{"formula": "amorphous Ga-Zn oxide (Ga:Zn = 1:5)", "case": "O atom (bonded to 4 Zn at 1.94 to 2.11 Å), defect-free, quenched sample 7", "xc": "HSE06 on r2SCAN geometries", "remark": "such values missed their lab check; a learned potential made the glass; the sign means little, as η is near 1", "oxygen-17 quadrupolar coupling C_Q [MHz]": 2.04}